Computed values

| Crystal | System | Theory | Remark | Energy of the parent bulk crystal relative to the bulk monoclinic (P21/c) phase [meV per cation] |
|---|---|---|---|---|
| cubic ZrO2 (111) slab model (space group P-43m, 5 cation layers, no substrate) | 2 × (O → 2 F) per face per cell, cell area 45 Å² | r2SCAN on r2SCAN+rVV10 geometries | not checked against measurements | 112.2 |
| a free-standing (001) film of 6 cation layers cut from polar orthorhombic (Pca21) HfO2 | polar axis c, with 2 × (O replaced by 2 F) on each face per 26 Å² cell, faces named by its polarization as cut | r2SCAN+rVV10 | not checked against measurements | 44.8 |